DFT results

formula; symmetry; theory; result
Ba2Sr6MnTi7O22; Cmm2, orthorhombic; r2SCAN; mean combined spin moment of each Mn atom and the polarization it induces 4.74 μ_B
Ba3Se2Br2; C2/m, monoclinic; r2SCAN+rVV10; formation energy per atom -2.36 eV atom⁻¹
MgPtCu2; I-4m2, tetragonal; r2SCAN; average volume per atom 13.7 Å³/atom
CaPtSb; P-6m2, hexagonal; r2SCAN; "interband part of Im ε(ω) at a photon energy of 0.5 eV 0.32; interband part of Im ε(ω) at a photon energy of 0.75 eV 3.1; interband part of Im ε(ω) at a photon energy of 1 eV 16; interband part of Im ε(ω) at a photon energy of 1.25 eV 18; interband part of Im ε(ω) at a photon energy of 1.5 eV 5.3; interband part of Im ε(ω) at a photon energy of 2 eV 7.5"
BaCo(SeO3)2; Pnma, orthorhombic; r2SCAN+U; "absolute value of the nuclear quadrupole coupling constant of cobalt 96.7 MHz; highest nuclear quadrupole resonance frequency of cobalt 20.3 MHz"
Zr4Zn2In; Cc, monoclinic; r2SCAN; "orbital-resolved DOS at E_F for Zr 4d (eV⁻¹ per Zr atom) 0.85; orbital-resolved DOS at E_F for Zn 3d (eV⁻¹ per Zn atom) 0.017; orbital-resolved DOS at E_F for In 5s (eV⁻¹ per In atom) 0.026; orbital-resolved DOS at E_F for In 5p (eV⁻¹ per In atom) 0.23"
LaPt2P2; P4/nmm; r2SCAN; "number of 5d electrons per lanthanum atom in filled states 2.2; occupied La 5d band centre relative to E_F -3.44 eV; number of 4f electrons per lanthanum atom in filled states 0.2; occupied La 4f band centre relative to E_F -2.30 eV; number of 5d electrons per platinum atom in filled states 8.8; occupied Pt 5d band centre relative to E_F -4.25 eV"
La2YZrAs4; P2/m; r2SCAN+rVV10; "unscreened Drude plasma energy 3.56 eV; unscreened plasma energy (minimum over polarisation directions) 3.47 eV; energy of the lowest-lying plasmon 0.92 eV; photon-energy span of the clear window above the plasmon 0.08 eV; solar energy absorption of an opaque layer 61 %; VLT (10 nm film) 35 %"
Rb3AgCr2O8; P-3m1, trigonal; r2SCAN shifted to the HSE06 gap; "lowest photon energy with direct absorption coefficient α_dir ≥ 1 μm⁻¹ 3.94 eV; calculated absorption onset energy minus bandgap 0.04 eV; lowest photon energy with direct absorption coefficient α_dir ≥ 10 μm⁻¹ 4.00 eV; direct optical absorption coefficient α at λ = 589 nm 0.00 per μm; ideal solar cell efficiency η (thickness L = 0.5 μm, direct absorption) 0.1 %"
K3UO4; P2/c, monoclinic; r2SCAN+U; average volume per atom 17.9 Å³/atom
SrMgIrO6; P312, trigonal; r2SCAN; "unscreened Drude plasma energy 0.67 eV; unscreened plasma energy (minimum over polarisation directions) 0.57 eV; energy of the lowest-lying plasmon 0.81 eV; photon-energy span of the clear window above the plasmon 0.34 eV; solar energy absorption of an opaque layer 64 %; VLT (10 nm film) 35 %"
La2ZnAl; P4/mmm; r2SCAN; average volume per atom 27.1 Å³/atom
ZrTe2; C2/m; r2SCAN+rVV10; "number of 4d electrons per zirconium atom in filled states 2.9; number of 5s electrons per tellurium atom in filled states 1.8; occupied Te 5s band centre relative to E_F -11.19 eV; number of 5p electrons per tellurium atom in filled states 4.4; occupied Te 5p band centre relative to E_F -2.78 eV"
BiTeO4; C2/c; r2SCAN; "spectral width of the hyperbolic regime 0.49 eV; mean ε2 over 800–2500 nm (interband only, no Drude term) 4.2"
Fr2Ga2As2Se; C2/m, monoclinic; r2SCAN+rVV10 shifted to the HSE06 gap; "refractive index n for 589 nm light polarised almost normal to the a–b plane 3.00; refractive index for 589 nm light polarised at an angle of 9° to the a-axis 3.37; index of refraction along b at a wavelength of 589 nm 3.38"
Rh5Sn3; Pbam; r2SCAN; "unscreened Drude plasma energy 2.18 eV; unscreened plasma energy (minimum over polarisation directions) 1.99 eV; energy of the lowest-lying plasmon 18.80 eV; quasi-static Q_LSPR (−ε_1/ε_2) at 633 nm 0.20; solar energy absorption of an opaque layer 40 %; VLT (10 nm film) 20 %"